{"formula": "monoclinic CoGe", "sg": "C2/m", "case": "neutral Co vacancy, site 2c at 0 0 0.5, Co-rich", "xc": "r2SCAN", "ΔEf [eV]": 0.47}
{"formula": "tungsten", "sg": "Pm-3n, #223", "case": "neutral monovacancy, site 6c at 0.25 0 0.5, W-rich", "xc": "r2SCAN", "ΔEf [eV]": 3.76, "experimental value": "W (Im-3m): vacancy formation energy = 4 eV (positron annihilation)"}
{"formula": "CaSn", "sg": "Cmcm, #63", "case": "neutral Ca vacancy, Ca-rich", "xc": "r2SCAN", "ΔEf [eV]": 2.01}
{"formula": "MgCdS2", "sg": "R3m, #160", "case": "neutral Mg vacancy, Mg-rich", "xc": "r2SCAN", "ΔEf [eV]": 6.27}
{"formula": "Rh2Al9", "sg": "P21/c, #14", "case": "neutral Al vacancy, site 2a at 0 0 0, Al-rich", "xc": "r2SCAN", "ΔEf [eV]": 1.43}
{"formula": "MgZn7O8", "sg": "Cm, #8", "case": "neutral Mg vacancy, Mg-rich", "xc": "r2SCAN", "ΔEf [eV]": 8.72}
{"formula": "LaCu2Ge2", "sg": "I4/mmm, #139", "case": "neutral Cu vacancy, Cu-rich", "xc": "r2SCAN", "ΔEf [eV]": 0.87}
{"formula": "InAlSb2", "sg": "I-42d, #122", "case": "neutral In vacancy, In-rich", "xc": "r²SCAN+rVV10", "ΔEf [eV]": 3.02}